Simulation summary

La6Mg23P in Fm-3m by r2SCAN meta-GGA -> L* 86, CIELAB a* -1, CIELAB yellow-blue coordinate b* 9, C* 9
Ca$_2$Au$_3$ZnGe$_4$ in P$\bar{4}$m2, #115 by r2SCAN meta-GGA -> ħω_p (intraband, unscreened) 4.73 eV, minimum principal-axis bare plasma energy ħω_p,min 3.85 eV, energy of the lowest-lying plasmon 14.10 eV, solar-weighted absorptance of an optically thick sample 42 %, visible transmittance T$_{vis}$ at a film thickness of 10 nm 31 %, hyperbolic window width 0.00 eV
Tl3LaPu2S6 in C2/m by r2SCAN+rVV10 -> E above hull 4 meV per atom, cohesion energy 4.69 eV/atom, theoretical density 7.19 g/cm³
TiV$_2$Ru$_3$ in P4/mmm, #123 by r2SCAN meta-GGA -> average Bader charge of Ti 1.44 e, average Bader charge of V 1.12 e, average Bader charge of Ru -1.22 e